Computed values

r2SCANh predicts that Ni substituting for Ga (site 2 of 2) in β-Ga2Se3 [Cc] (1 in 12) has a calculated widest gap near the Fermi level of 0.733 eV, a calculated gap between filled and empty levels of 0.638 eV, a net spin moment of the cell of 3 μB and a largest spin moment on one atom of 1.536 μB. Experiment gives undoped Ga2Se3 (β, Cc) a band gap of 1.98 eV (300 K, indirect, optical absorption).